Ca<sub>5</sub>O<sub>6</sub>Sr (#12), Li on the Ca site (Li<sub>Ca</sub>), site multiplicity 4, Wyckoff letter h, frac. coords 0 0.17 0.5
functional: r2SCAN with HSE06 band edges
remark: further charges may be stable
photoluminescence linewidth at 300 K for recombination of a conduction-band electron with the defect in charge state 0: 0.61 eV